Computed values

Task: estimate the HSE06-D3(BJ)//r²SCAN+rVV10 with a CCSD(T) cluster correction result for the etch step (*O)3SiCl + HF(g) + H2O(g) → (*O)2SiClF + *OH + H2O(g) (HF breaking the Si-O back bond, with H2O as the proton's relay) on Cl/α-cristobalite SiO2(101) at a coverage of 4.9 nm⁻² (periodic slab with a lateral area of 1.63 nm²) (remark: not checked against measurements).
Answer: simultaneous adsorption energy of both reactant molecules (below zero when bound) -0.65 eV and reaction energy from separated reactants to separated products 0.66 eV

Q: What does r²SCAN+rVV10 give for the etch step *Zr + *OH + HF(g) + NH3(g) → *Zr-F + H2O(g) + NH3(g) (HF turning OH into H2O, with NH3 as the proton's relay) on hydroxylated monoclinic ZrO2(-111) slab with 2.3 terminal OH, 2.3 bridging OH and 2.3 H2O per nm² of surface (periodic slab with a lateral area of 1.33 nm²) (remark: not checked against measurements)?
A: The simultaneous adsorption energy of both reactant molecules (below zero when bound) is -2.19 eV, the reaction energy from separated reactants to separated products is -0.29 eV and the reaction energy from separated reactants to separated products at the most favorable site found is -0.51 eV.

Q: What does r²SCAN+rVV10 give for the etch step (*N)2(*NH)SiF + HF(g) + NH3(g) → (*N)2SiF2 + *NH2 + NH3(g) (HF breaking the Si-N back bond (to *NH), with NH3 as the proton's relay) on Si3N4 (amorphous, surface NH2: 4.3 nm⁻², surface NH: 4.3 nm⁻²) (Si center, neighbors before reaction F (1.61 Å), N (1.70 Å), N (1.78 Å) and N (1.82 Å), scission of the 1.70 Å bond, 1.16 nm² cell) (remark: not checked against measurements; a proton is already shared or passed in the adsorbed state; one patch of a glass that a learned potential made; one site of one small amorphous model; the surface is metastable, as it has a lower form)?
A: The simultaneous adsorption energy of both reactant molecules (below zero when bound) is -1.61 eV.

Q: What does HSE06-D3(BJ)//r²SCAN+rVV10 give for the etch step (*NH)2(*O)SiF + HF(g) + H2O(g) → (*NH)2SiF2 + *OH + H2O(g) (HF breaking the Si-O back bond, with H2O as the proton's relay) on amorphous Si2N2O surface with 1.7 NH2/nm², 3.4 OH/nm² and 3.4 NH/nm² (at the Si initially coordinated to one F (1.59 Å), one O (1.64 Å) and two N (1.69, 1.71 Å), cleavage of its 1.64 Å bond, 1.18 nm² surface cell) (remark: not checked against measurements; a proton is already shared or passed in the adsorbed state; one patch of a glass that a learned potential made; one site of one small amorphous model; the surface is metastable, as it has a lower form)?
A: The simultaneous adsorption energy of both reactant molecules (below zero when bound) is -1.49 eV.